First-principles data

formula  symmetry  system  theory  remark  result
P substituting for the Si of a Si dangling bond back-bonded to two N and one O, near the Si2N2O/Si(001) interface  -  3.4 Å into the a-Si2N2O from interface 2  hybrid DFT (HSE06)  one site in one model; shallow levels aren't counted  stable charge across the gap of Si 0.00 e
zirconium nitride (ZrN)  Fm-3m  Y dissolved, rich limits from the elemental reference phases or the onset of spontaneous vacancy formation, neglecting secondary compound phases  RPBE on r2SCAN geometries  the same calculation in r2SCAN missed its lab check  equilibrium activation energy of diffusion by Zr vacancies, from its most stable site (Zr-rich) 6.03 eV; equilibrium activation energy of diffusion by Zr vacancies, from its most stable site (N-rich) 4.06 eV